## SiGe (C2/c)
HSE06 results
mean interatomic distance between germanium and its 4 nearest neighbouring atoms: 2.430 Å

## In2Ge2O7 (P21/c)
HSE06 results
mean interatomic distance between germanium and its 4 nearest neighbouring atoms: 1.742 Å